First-principles data

r²SCAN gives an O atom (bonded to 1 In and 2 Zn; 2.58 Å from the defect) at interstitial H (charge -1; as H on metal; nearest metals Ga at 1.6 Å, Zn at 2.0 Å, Zn at 2.4 Å, Ga at 3.1 Å and Zn at 3.1 Å) in InGaZnO4 quenched into the amorphous state at 3 K ps⁻¹ (remark: such values missed their lab check; a learned potential made the glass; usually not the lowest form at this charge) a quadrupole coupling C_Q of ¹⁷O of 2.87 MHz and a field-gradient asymmetry η of 0.38.
LAK on r2SCAN geometries gives an O atom (bonded to 2 In and 2 Zn; 3.40 Å from the defect) at an O vacancy (charge 0; the missing O was bonded to 1 In and 3 Zn; nearest metals Zn at 1.4 Å, Zn at 1.8 Å, In at 2.0 Å, Zn at 2.5 Å and Zn at 3.1 Å) in In-Zn-O in the amorphous phase (In:Zn at. ratio 1:3) (remark: such values missed their lab check; a learned potential made the glass; the structure isn't a minimum in HSE06) a quadrupole coupling C_Q of ¹⁷O of -1.74 MHz.
LAK on r2SCAN geometries gives an O atom (bonded to 3 In and 1 Ga at 1.87 to 2.22 Å) in amorphous 4:2:3 indium-gallium-zinc oxide (pristine, quenched model 3) (remark: such values missed their lab check; a learned potential made the glass) a quadrupole coupling C_Q of ¹⁷O of -2.13 MHz.
LAK on r2SCAN geometries predicts that an O atom (bonded to 3 Ga; to 1 In and 2 Ga without the defect; 3.93 Å from the defect) at an O vacancy (charge 0; the missing O was bonded to 3 In and 1 Ga; nearest metals In at 1.3 Å, Ga at 2.0 Å, In at 2.4 Å, In at 2.5 Å and Zn at 3.1 Å) in amorphous In-Ga-Zn oxide (In:Ga:Zn = 1:2:1) (remark: such values missed their lab check; a learned potential made the glass) has a quadrupole coupling C_Q of ¹⁷O of 5.11 MHz.
r²SCAN predicts that an O atom (bonded to 1 Ga and 2 Zn at 1.80 to 1.89 Å) in amorphous 1:1:2 indium-gallium-zinc oxide (pristine, quenched model 3) (remark: such values missed their lab check; a learned potential made the glass) has a quadrupole coupling C_Q of ¹⁷O of 4.83 MHz and a field-gradient asymmetry η of 0.53.
HSE06 on r2SCAN geometries predicts that an O atom (bonded to 1 In and 2 Zn; 3.60 Å from the defect) at interstitial H (charge -1; as a hydroxyl; nearest metals In at 2.7 Å, In at 2.8 Å, In at 2.9 Å, Ga at 2.9 Å and Zn at 3.1 Å) in amorphous 3:1:1 indium-gallium-zinc oxide (remark: such values missed their lab check; a learned potential made the glass; it may ionize in a larger cell; metals trap two of the electrons, and in HSE06 such forms are almost never as stable as charge +1; includes a lasting rearrangement of the glass) has a quadrupole coupling C_Q of ¹⁷O of 5.30 MHz.
HSE06 on r2SCAN geometries gives an O atom (bonded to 3 Ga at 1.82 to 2.16 Å) in amorphous 1:4:1 indium-gallium-zinc oxide (pristine, quenched model 2) (remark: such values missed their lab check; a learned potential made the glass) a quadrupole coupling C_Q of ¹⁷O of 7.14 MHz.
LAK on r2SCAN geometries gives an O atom (bonded to 1 Ga and 2 Zn; 3.25 Å from the defect) at interstitial H (charge -1; as H on metal; nearest metals Zn at 1.7 Å, Zn at 2.1 Å, Ga at 2.5 Å, In at 3.2 Å and Zn at 3.4 Å) in amorphous In-Ga-Zn oxide (In:Ga:Zn = 1:3:2) (remark: such values missed their lab check; a learned potential made the glass; usually not the lowest form at this charge; the sign means little, as η is near 1) a quadrupole coupling C_Q of ¹⁷O of -3.18 MHz.
LAK on r2SCAN geometries predicts that an O atom (bonded to 1 Ga and 3 Zn; 2.72 Å from the defect) at interstitial H (charge -1; as H on metal; nearest metals In at 1.7 Å, Zn at 2.4 Å, Zn at 2.4 Å, Zn at 2.5 Å and In at 2.8 Å) in amorphous 3:1:2 indium-gallium-zinc oxide (remark: such values missed their lab check; a learned potential made the glass; usually not the lowest form at this charge) has a quadrupole coupling C_Q of ¹⁷O of -1.82 MHz.
HSE06 on r2SCAN geometries gives an O atom (bonded to 3 Ga; 2.52 Å from the defect) at interstitial H (charge -1; as H on metal; nearest metals Ga at 1.5 Å, Ga at 1.8 Å, Ga at 3.0 Å, Ga at 3.1 Å and Ga at 3.2 Å) in Ga-Zn-O in the amorphous phase (Ga:Zn at. ratio 5:1) (remark: such values missed their lab check; a learned potential made the glass; usually not the lowest form at this charge) a quadrupole coupling C_Q of ¹⁷O of 5.88 MHz.
HSE06 on r2SCAN geometries gives an O atom (bonded to 4 In; 3.92 Å from the defect) at an O vacancy holding one H (charge -1; as H on metal; the missing O was bonded to 2 In and 2 Zn; nearest metals Zn at 1.9 Å, In at 2.1 Å, In at 2.1 Å, Zn at 2.5 Å and In at 3.2 Å) in amorphous 5:1:6 indium-gallium-zinc oxide (remark: such values missed their lab check; a learned potential made the glass; it may ionize in a larger cell; metals trap two of the electrons, and in HSE06 such forms are almost never as stable as charge +1) a quadrupole coupling C_Q of ¹⁷O of -1.75 MHz.
HSE06 on r2SCAN geometries gives an O atom (bonded to 2 In and 1 Ga at 1.85 to 2.12 Å) in amorphous 3:2:1 indium-gallium-zinc oxide (pristine, quenched model 2) (remark: such values missed their lab check; a learned potential made the glass) a quadrupole coupling C_Q of ¹⁷O of 4.52 MHz.
LAK on r2SCAN geometries predicts that an O atom (bonded to 2 In and 1 Zn; 3.99 Å from the defect) at interstitial H (charge -1; as H on metal; nearest metals Zn at 1.7 Å, In at 2.0 Å, Ga at 2.7 Å, In at 3.2 Å and In at 3.3 Å) in amorphous 2:1:1 indium-gallium-zinc oxide (remark: such values missed their lab check; a learned potential made the glass; usually not the lowest form at this charge; the sign means little, as η is near 1) has a quadrupole coupling C_Q of ¹⁷O of 4.60 MHz.
r²SCAN gives an O atom (bonded to 4 In; 3.19 Å from the defect) at an O vacancy holding one H (charge -1; as H on metal; the missing O was bonded to 3 In; nearest metals In at 1.5 Å, In at 2.1 Å, In at 2.4 Å, Zn at 2.4 Å and In at 3.6 Å) in amorphous In-Zn oxide (In:Zn = 2:1) (remark: such values missed their lab check; a learned potential made the glass; it may ionize in a larger cell; metals trap two of the electrons, and in HSE06 such forms are almost never as stable as charge +1; includes a lasting rearrangement of the glass) a quadrupole coupling C_Q of ¹⁷O of -1.70 MHz and a field-gradient asymmetry η of 0.55.
LAK on r2SCAN geometries predicts that an O atom (bonded to 3 Ga at 1.84 to 1.98 Å) (the highest in coupling of 4 such) in In-Ga-O in the amorphous phase (In:Ga at. ratio 1:5) (pristine, quenched model 1) (remark: such values missed their lab check; a learned potential made the glass) has a quadrupole coupling C_Q of ¹⁷O of 5.94 MHz.
HSE06 on r2SCAN geometries gives an O atom (bonded to 3 In and 1 Zn at 1.97 to 2.28 Å) in amorphous In-Ga-Zn oxide (In:Ga:Zn = 5:1:3) (defect-free, quenched sample 4) (remark: such values missed their lab check; a learned potential made the glass) a quadrupole coupling C_Q of ¹⁷O of 2.34 MHz.
HSE06 on r2SCAN geometries gives an O atom (bonded to 4 In; 3.26 Å from the defect) at an O vacancy holding one H (charge +1; as H on metal; the missing O was bonded to 4 In; nearest metals In at 1.9 Å, In at 2.2 Å, In at 2.3 Å, In at 2.5 Å and In at 3.7 Å) in amorphous In2O3 (remark: such values missed their lab check; a learned potential made the glass; the sign means little, as η is near 1) a quadrupole coupling C_Q of ¹⁷O of -3.05 MHz.
HSE06 on r2SCAN geometries predicts that an O atom (bonded to 4 In; 2.81 Å from the defect) at interstitial H (charge +1; as a hydroxyl; nearest metals In at 2.5 Å, In at 2.7 Å, In at 2.7 Å, In at 2.9 Å and In at 3.2 Å) in In-Ga-O in the amorphous phase (In:Ga at. ratio 3:1) (remark: such values missed their lab check; a learned potential made the glass) has a quadrupole coupling C_Q of ¹⁷O of 4.12 MHz.
HSE06 on r2SCAN geometries gives an O atom (bonded to 1 In, 1 Ga and 2 Zn; 3.48 Å from the defect) at interstitial H (charge -1; as a hydroxyl; nearest metals Zn at 2.5 Å, Zn at 2.5 Å, Zn at 2.5 Å, Zn at 2.6 Å and Zn at 3.1 Å) in amorphous 1:1:4 indium-gallium-zinc oxide (remark: such values missed their lab check; a learned potential made the glass; metals trap two of the electrons, and in HSE06 such forms are almost never as stable as charge +1) a quadrupole coupling C_Q of ¹⁷O of 2.09 MHz.
LAK on r2SCAN geometries gives an O atom (bonded to 2 In and 1 Ga; 3.43 Å from the defect) at interstitial H (charge +1; as a hydroxyl; nearest metals In at 2.7 Å, In at 2.7 Å, In at 2.9 Å, Ga at 2.9 Å and In at 3.0 Å) in In-Ga-O in the amorphous phase (In:Ga at. ratio 1:1) (remark: such values missed their lab check; a learned potential made the glass) a quadrupole coupling C_Q of ¹⁷O of 4.46 MHz.
LAK on r2SCAN geometries predicts that an O atom (bonded to 3 Ga; 3.85 Å from the defect) at interstitial H (charge +1; as a hydroxyl; nearest metals Ga at 2.4 Å, Ga at 2.5 Å, Ga at 2.6 Å, Ga at 2.6 Å and Ga at 2.7 Å) in amorphous Ga2O3 (a-Ga2O3) (remark: such values missed their lab check; a learned potential made the glass) has a quadrupole coupling C_Q of ¹⁷O of 4.25 MHz.
r2SCAN with semicore states gives an O atom (bonded to 3 In at 2.09 to 2.10 Å) in amorphous 10:1:1 indium-gallium-zinc oxide (pristine, quenched model 2) (remark: such values missed their lab check; a learned potential made the glass) a quadrupole coupling C_Q of ¹⁷O of 4.05 MHz.
r²SCAN gives an O atom (bonded to 2 In and 1 Ga; 3.22 Å from the defect) at interstitial H (charge +1; as a hydroxyl; nearest metals Ga at 2.4 Å, Zn at 2.8 Å, In at 2.8 Å, In at 3.4 Å and In at 3.5 Å) in amorphous 2:3:1 indium-gallium-zinc oxide (remark: such values missed their lab check; a learned potential made the glass) a quadrupole coupling C_Q of ¹⁷O of 5.07 MHz and a field-gradient asymmetry η of 0.47.